ScInN2 (P-4m2) by DFT-LDA → θD from elastic constants 399.6 K